Computed values

B3LYP-D4/C-PCM with no outer waters predicts that aqueous [Ta(O2)2(OH)3]²⁻ (distorted pentagonal bipyramidal, singlet, ligand bound by 4 O; ligand, in any protonation state: peroxide) has a bond distance d(O–H) for the H with the most positive atomic charge of 0.967 Å, a ZPE of 124.8 kJ/mol and a number of atoms directly bonded to the tantalum atom of 7.
B3LYP-D4/C-PCM with no outer waters predicts that aqueous-phase [TaO(C6H4NO2)(OH)2(H2O)] (distorted octahedral, singlet, ligand bound by 1 carboxyl O and 1 ring N; ligand, in any protonation state: picolinate) has a bond distance d(O–H) for the H with the most positive atomic charge of 0.971 Å, a ZPE of 385.9 kJ/mol and a number of atoms directly bonded to the tantalum atom of 6.
B3LYP-D4/C-PCM with no outer waters gives aqueous-phase [Ce(C6H4O2)(OH)(H2O)4] (distorted pentagonal bipyramidal, doublet, ligand bound by 2 phenolic O; ligand, in any protonation state: catecholate) a bond distance d(O–H) for the H with the most positive atomic charge of 0.970 Å, a ZPE of 498.5 kJ/mol and a number of atoms directly bonded to the cerium atom of 7.
B3LYP-D4/C-PCM with no outer waters predicts that aqueous-phase [MoCl(OH)3(H2O)2] (distorted octahedral, triplet) has a bond distance d(O–H) for the H with the most positive atomic charge of 0.973 Å, a ZPE of 235.8 kJ/mol and a number of atoms directly bonded to the molybdenum atom of 6.
B3LYP-D4/C-PCM with no outer waters gives [Ni(C2H2N3)(H2O)5]⁺ in aqueous solution (octahedral, triplet, ligand bound by 1 ring N; ligand, in any protonation state: 1,2,4-triazole) a bond distance d(O–H) for the H with the most positive atomic charge of 0.971 Å, a ZPE of 453.4 kJ/mol and a number of atoms directly bonded to the nickel atom of 6.
B3LYP-D4/C-PCM with no outer waters gives Ir(NH3)(OH)(H2O)4²⁺ (aq) (six-coordinate octahedral, total spin 0) a bond distance d(O–H) for the H with the most positive atomic charge of 0.974 Å, a ZPE of 410.2 kJ/mol and a number of atoms directly bonded to the iridium atom of 6.
B3LYP-D4/C-PCM with no outer waters gives aqueous-phase [Sb(C2H3O2)(OH)2(H2O)] (seesaw, singlet, ligand bound by 1 carboxyl O; ligand, in any protonation state: acetate) a bond distance d(O–H) for the H with the most positive atomic charge of 0.971 Å, a ZPE of 260.0 kJ/mol and a number of atoms directly bonded to the antimony atom of 4.
B3LYP-D4/C-PCM with no outer waters predicts that aqueous-phase [Ni(H3SiO4)(OH)(H2O)4] (octahedral, triplet, ligand bound by 1 O, protonated at O ×3; ligand, in any protonation state: silicate) has a bond distance d(O–H) for the H with the most positive atomic charge of 0.971 Å, a ZPE of 415.8 kJ/mol and a number of atoms directly bonded to the nickel atom of 6.
B3LYP-D4/C-PCM with no outer waters predicts that [Fe(H3SiO4)(H2O)5]⁺ in aqueous solution (octahedral, quintet, ligand bound by 1 O, protonated at O ×3; ligand, in any protonation state: silicate) has a bond distance d(O–H) for the H with the most positive atomic charge of 0.971 Å, a ZPE of 444.5 kJ/mol and a number of atoms directly bonded to the iron atom of 6.
B3LYP-D4/C-PCM with no outer waters gives aqueous-phase [Ti(C7H5O2)(OH)3(H2O)2] (distorted octahedral, singlet, ligand bound by 1 carboxyl O; ligand, in any protonation state: benzoate) a bond distance d(O–H) for the H with the most positive atomic charge of 0.971 Å, a ZPE of 504.5 kJ/mol and a number of atoms directly bonded to the titanium atom of 6.
B3LYP-D4/C-PCM with no outer waters gives the aqueous [MoO3(C3H2O4)(H2O)]²⁻ ion (distorted octahedral, singlet, ligand bound by 2 carboxyl O; ligand, in any protonation state: malonate) a bond distance d(O–H) for the H with the most positive atomic charge of 0.971 Å, a ZPE of 230.3 kJ/mol and a number of atoms directly bonded to the molybdenum atom of 6.
B3LYP-D4/C-PCM with no outer waters gives aqueous-phase [Hf(H3SiO4)(OH)3(H2O)2] (distorted octahedral, singlet, ligand bound by 1 O, protonated at O ×3; ligand, in any protonation state: silicate) a bond distance d(O–H) for the H with the most positive atomic charge of 0.971 Å, a ZPE of 349.5 kJ/mol and a number of atoms directly bonded to the hafnium atom of 6.
B3LYP-D4/C-PCM with no outer waters predicts that the aqueous [IrCl5(H2O)]²⁻ ion (six-coordinate octahedral, total spin 0) has a bond distance d(O–H) for the H with the most positive atomic charge of 0.976 Å, a ZPE of 81.5 kJ/mol and a number of atoms directly bonded to the iridium atom of 6.
B3LYP-D4/C-PCM with no outer waters predicts that the aqueous [ZrCl5(H2O)]⁻ ion (six-coordinate octahedral, total spin 0) has a bond distance d(O–H) for the H with the most positive atomic charge of 0.972 Å, a ZPE of 76.7 kJ/mol and a number of atoms directly bonded to the zirconium atom of 6.
B3LYP-D4/C-PCM with no outer waters predicts that aqueous-phase [Ba(C3H2O4)(H2O)6] (distorted dodecahedral, singlet, ligand bound by 2 carboxyl O; ligand, in any protonation state: malonate) has a bond distance d(O–H) for the H with the most positive atomic charge of 0.970 Å, a ZPE of 504.8 kJ/mol and a number of atoms directly bonded to the barium atom of 8.
B3LYP-D4/C-PCM with no outer waters gives [Fe(C5H7O2)(H2O)4]⁺ in aqueous solution (octahedral, quintet, ligand bound by 2 carbonyl O; ligand, in any protonation state: acetylacetonate) a bond distance d(O–H) for the H with the most positive atomic charge of 0.971 Å, a ZPE of 545.1 kJ/mol and a number of atoms directly bonded to the iron atom of 6.